At the r2SCAN level, a H interstitial defect complexed with a W vacancy in 2H-tungsten diselenide (2H polytype, at the measured lattice, charge -2, Cs but nearly C2v symmetry, local vibrational mode: the 2nd highest of 3, an asymmetric W-H-W stretch) shows a fraction of the mode's kinetic energy localized on the defect's H atom of 1 and an angle between the c axis and the displacement of the defect H atom of 90 deg.

At the DD-PBE0 on HSE06 geometries level, vanadium (V, which isn't a vacancy) on Si's site next to interstitial H in 4H-SiC (space group P63mc) (4H polytype, charge +1, spin 1/2, on the quasi-cubic site of Si, about C1 symmetry, nucleus: Si with 4 C at 1.85 to 1.95 Å and 1 V at 2.58 Å, 2.58 Å from the atom with the most spin) shows a net spin within the atom's Voronoi cell of 0.010 electrons.